Compound	Space group	System	Theory	Remark	Result
Bi₃LaNb₂O₁₁SrTe	P2₁, monoclinic	gap: HSE06, wavelength: 248, period: 100, width: 30, height: 150	r2SCAN with the gap of HSE06, with independent particles	-	index of refraction of the film at 248 nm 2.68; film k at 248 nm 1.64
SrCaB12O8N8	Pc	-	HSE06	-	E_f -2.01 eV atom⁻¹
C₄NZr₅	R3̄m, rhombohedral	-	r²SCAN	-	calculated bandgap 0.00 eV
CaGa₂N₂	R3̄m, rhombohedral	-	r²SCAN	-	modulus of rigidity 100 GPa; Young's modulus (Y) 240 GPa
CrGeMoO₆	P4₂nm, tetragonal	-	r2SCAN+U	-	magnetization M 0.00 μ_B/atom
VS	P63/mmc	temperature: 300	r²SCAN	-	Γ_4ph/Γ_total of heat-carrying phonons at 300 K (r2SCAN, BTE) 5.0 %; cutoff MFP giving half of the total lattice thermal conductivity at 300 K by the BTE with the r2SCAN meta-GGA 63.4 nm
AgGeMg₂PdSb	I2₁2₁2₁, orthorhombic	-	r2SCAN+rVV10	-	minimum principal-axis plasma energy ħω_p,min 4.70 eV; second-highest principal plasma energy divided by the highest 1; flat-surface solar absorptance 37 %; luminous transmittance in daylight (10 nm film) 76 %; localized surface plasmon resonance quality factor −ε1/ε2 at 633 nm 1.23; reflectivity R(λ = 633 nm) 58 %
O₃RaTi	R3m, rhombohedral	-	r²SCAN	without LO-TO splitting	top zone-centre optical mode 574 cm-1
LiNi3Zn2	P-3m1	spin-orbit: if heavy	phonons alone in r2SCAN, at 300 K	-	phonon-limited electrical resistivity at 300 K (r2SCAN, including any spin-orbit correction) 5.40 μΩ-cm; electron MFP at 300 K (r²SCAN, incl. SOC correction if any) 30.9 nm
OF	C2	-	BSE on r2SCAN	-	X-ray linear dichroism (XLD) at the oxygen K edge 11.62 Mb; BSE depth of the lowest-energy O K-edge XAS peak below the CBM 7.0 eV
Al₄Ir	Cmmm, orthorhombic	-	G0W0 from r2SCAN	-	inelastic lifetime τ of 2 eV electrons in the G0W0 approximation 15.1 fs; electron IMFP at 2 eV (G0W0) 10.2 nm; electron IMFP at 5 eV (G0W0) 2.6 nm; G0W0 hole lifetime at 2 eV 9.9 fs; hole λ_inel (2 eV, G₀W₀) 5.7 nm
Rb3KBa2Cu2	P-3m1	-	r²SCAN	-	calculated bandgap 0.00 eV
BiRhS	P2₁3, cubic	-	r2SCAN+rVV10	-	volume per atom 19.4 Å^3/atom
MgBr₂·6H₂O	C2/m, monoclinic	-	HSE06	-	calculated smallest direct band-gap energy Eg,dir 5.64 eV
Mg2CoH6	P42/mnm	-	r²SCAN	-	minimum principal-axis plasma energy ħω_p,min 1.06 eV; second-highest principal plasma energy divided by the highest 1; flat-surface solar absorptance 73 %; luminous transmittance in daylight (200 nm film) 37 %; localized surface plasmon resonance quality factor −ε1/ε2 at 555 nm 0.00; reflectivity R(λ = 555 nm) 16 %
Ba₄O₄Sr	R3̄m, rhombohedral	-	r²SCAN	-	E_f -2.44 eV atom⁻¹